Computed values

When a C vacancy near the interface of SiO2 on 4H-SiC(11-20) (3.8 Å into the 4H-SiC from interface 2, at a site bonded to 4 Si) is calculated with HSE06 (remark: one site in one model; a metastable level; includes a wider rearrangement of the stack; this method missed its lab check), the defect level (0/-1) above E_V of 4H-SiC is 3.00 eV, the E_C − ε(0/-1) of 4H-SiC is 0.14 eV, the (0/-1) charge transition level above the VBM of amorphous SiO2 is 5.12 eV and the thermodynamic transition level (0/-1), energy below the conduction band minimum of amorphous SiO2 is 2.35 eV.